First-principles data

Ba3MgO4 in #221 | r2SCAN (remark: doubtful: the cell and its end members may not have kept one structure) | mixing energy relative to MgO and BaO in the Fm-3m structure 398.5 meV/atom
ScPO4 in #14 | PBEsol | bulk modulus K 215 GPa
BeS in #164, constrained to the BeSe lattice | optB86b-vdW | lowest ω_opt(Γ) (< 0 if imaginary) 159.9 cm-1
T′-La2CuO4 | r2SCAN | bulk resistivity at room temperature 29.7 μΩ cm
BaMgTl2Cl6 in #148, constrained to the SrMgTl2Cl6 lattice | r2SCAN | average nearest-neighbor distance 2.647 Å | average nearest-neighbor distance at the 6-coordinate Ba site 2.970 Å
ordered Ba0.75Ca0.25Se in #123, -1.5% strain applied along the [110] axis | PBEsol | volume per atom 32.6 Å3/atom
SnGeS3 in #148 | LDA | lowest ω_opt(Γ) (< 0 if imaginary) 63.42 cm-1
CsPSSe2 in #71 | PET-OMAD-S (machine-learned potential) | volume per atom 31.7 Å3/atom
Co3PtMn4 in #229 | HSE06 | DOS within ~0.2 eV of EF 0.729 states/eV per atom | spin polarization near the Fermi level -67.59 % | maximum local spin moment 4.099 μ_B
Ga3NAs2 in #119, (001) in-plane biaxial strain of +0.5% | r2SCAN0 | computed bandgap energy 1.13 eV
In3Al4P4As3 in #160 | r2SCAN+rVV10 | volume per atom 23.5 Å3/atom
TaAgAl in I4mm | PBEsol | bulk resistivity at room temperature 29.4 μΩ cm